First-principles data

Ga3AlP4 [I-42m] by r²SCAN → magnetic moment per atom 0.00 μ_B/atom
Mg3RuO6 [R3] by r²SCAN → magnetic moment per atom 0.20 μ_B/atom
Cu2ZnSiSeS3 [Pc] by HSE → magnetic moment per atom 0.00 μ_B/atom
Fe4O5 [Cmcm] by r2SCAN+U → magnetic moment per atom 0.00 μ_B/atom
MgGaF5 [C2221] by r²SCAN → magnetic moment per atom 0.00 μ_B/atom
AgHg2InSe4 [Cm] by HSEsol → magnetic moment per atom 0.00 μ_B/atom
KEr2CuSe4 [Cmcm] by r²SCAN (remark: 4f moments left out) → magnetic moment per atom 0.00 μ_B/atom
Y2Pd5Zn5 [Pmmm] by r²SCAN → magnetic moment per atom 0.00 μ_B/atom
Tc5Co [Cmmm] by r²SCAN → magnetic moment per atom 0.00 μ_B/atom
Sr3CaS4 [Cmmm] by HSE → magnetic moment per atom 0.00 μ_B/atom
LaNiRuB2 [I-4m2] by r²SCAN → magnetic moment per atom 0.00 μ_B/atom
Sc2Au [Pnma] by GGA-PBEsol → magnetic moment per atom 0.00 μ_B/atom
Ca2BiF2 [I4/mmm] by r²SCAN → magnetic moment per atom 0.00 μ_B/atom
Gd2HfO5 [Cmcm] by HSE → magnetic moment per atom 0.00 μ_B/atom
Sc3AlN2 [P6_3/mmc] by r²SCAN → magnetic moment per atom 0.00 μ_B/atom
CuGa3As2Te2 [C2] by r2SCAN+rVV10 → magnetic moment per atom 0.00 μ_B/atom
ZrMnGe2 [Pbam] by r²SCAN → magnetic moment per atom 0.00 μ_B/atom
KAgTe [P4/nmm] by r²SCAN → magnetic moment per atom 0.00 μ_B/atom
V6NiRh [Pm-3] by r²SCAN → magnetic moment per atom 0.00 μ_B/atom
tetragonal YOF by r²SCAN → magnetic moment per atom 0.00 μ_B/atom
Al11O15N [P1] by r²SCAN → magnetic moment per atom 0.00 μ_B/atom
Mg16InGa7P8N32 [Cm] by r2SCANh → magnetic moment per atom 0.00 μ_B/atom
AgAu3S2 [R-3m] by r²SCAN → magnetic moment per atom 0.00 μ_B/atom
wurtzite GaP [P63mc] by r²SCAN → magnetic moment per atom 0.00 μ_B/atom
BGO (Bi4Ge3O12) by HSE → magnetic moment per atom 0.00 μ_B/atom
Ta2Mo [I4/mmm] by r²SCAN → magnetic moment per atom 0.00 μ_B/atom
La4Ir6O19 [I23] by r²SCAN → magnetic moment per atom 0.07 μ_B/atom
Fe17Ni12 [I-43m] by r²SCAN → magnetic moment per atom 1.99 μ_B/atom
InSb3S6 [Cmc21] by HSE06+D3 → magnetic moment per atom 0.00 μ_B/atom
Na5P3O10 [C2/c] by r2SCAN+rVV10 → magnetic moment per atom 0.00 μ_B/atom
TaON [I4_1md] by r²SCAN → magnetic moment per atom 0.00 μ_B/atom
Sr3TiO5 [P4/ncc] by r2SCANh → magnetic moment per atom 0.00 μ_B/atom